DFT results

* F6NiSb [R-3, No. 148], under 4.5 GPa pressure: DFT-r2SCAN lattice parameter a 4.874 Å, c 14.09 Å, crystal density 5.061 g/cc, mean distance to the closest neighbouring atom 1.976 Å, shortest center-to-vertex distance in the Ni coordination polyhedron 1.970 Å, longest Ni–X distance (X = first-shell neighbor) 1.970 Å
* AuO2Rh [R-3m, No. 166], [1-100], [0001] shear strain component = +3.6%: DFT-PBEsol (remark: doubtful: the gap is so narrow that the bands may be inverted) hole eff. mass (directional harmonic avg.) 2.175 m_0
* CuAu-type GaInP2, +2.4% (001) biaxial strain: DFT-PBEsol (remark: doubtful) static k value 15
* Bi7SbTe12 [Pm]: rev-vdW-DF2 ΔE_f -0.2 eV/atom
* LiH4PCO3 [P21/c, No. 14], uniaxial [010] strain of +1.2%: r2SCAN+D3(BJ) longest H–X distance (X = first-shell neighbor) 1.090 Å
* Sc3SnC2 [P63/mmc]: DFT-PBEsol ΔE_f -0.6 eV/atom
* Y4SiO8 [C2/m]: DFT-PBEsol (remark: doubtful) hole eff. mass (directional harmonic avg.) 4.007 m_0
* Nb3Ru5Ti2 [P4/mmm, No. 123], [001], [110] shear strain component = +3%: PET-MAD-S 1.6 (machine-learned potential) E_strained − E_unstrained 3.008 meV per atom, stress in shear 2.063 GPa
* In3SrZn [I4mm, No. 107]: DFT (LDA) D(E) averaged from about 0.2 eV below to about 0.2 eV above E_F 0.273 states/eV per atom
* C8H7ClO2Ru [P-1], at 2 GPa: r2SCAN+rVV10 (remark: doubtful) CBM effective mass 3.34 m_0
* CuGaO6Si2 [R3, No. 146], +2% (0001) biaxial strain: DFT-HSE06 lattice parameter a 4.840 Å, c 13.49 Å, crystal density 5.195 g/cc, mean distance to the closest neighbouring atom 1.824 Å, shortest center-to-vertex distance in the Ga coordination polyhedron 1.946 Å, longest Ga–X distance (X = first-shell neighbor) 2.159 Å
* AgCrLiO4 [I-4, No. 82], uniaxial [001] strain of +1.2%: DFT-r2SCAN E_onset (α = 10 μm⁻¹) 1.958 eV, 589 nm reflectivity 29.32 %, index of refraction at 589 nm 3.096, optical constant k at λ = 589 nm 0.862, index of refraction at 193 nm 1.797, optical constant k at λ = 193 nm 0.969